First-principles data

| Crystal | Symmetry | Theory | Remark | Calculated binding energy of the exciton that the optical gap counts [eV] |
|---|---|---|---|---|
| thallium tantalum niobium oxide (Tl2Ta3NbO11) | C2/c, no. 15 | the Wannier-Mott model (on r²SCAN's masses and permittivity) | by the Wannier-Mott model | 0.18 |
| MgZnAl2Sb2Te2 | P21, no. 4 | the Wannier-Mott model (on r²SCAN's masses and permittivity) | by the Wannier-Mott model | 0.02 |
| YHSe | P-6m2, no. 187 | the Wannier-Mott model (on r²SCAN's masses and permittivity) | by the Wannier-Mott model | 0.03 |
| ordered Ga0.5Al0.5P | Pmc21, no. 26 | the Wannier-Mott model (on r²SCAN's masses and permittivity) | by the Wannier-Mott model | 0.03 |
| beryllium carbide (Be2C) | Fm-3m, no. 225 | the Wannier-Mott model (on r²SCAN's masses and permittivity) | by the Wannier-Mott model | 0.05 |
| Zn2AsN3 | Imm2, no. 44 | the Wannier-Mott model (on r²SCAN's masses and permittivity) | by the Wannier-Mott model | 0.04 |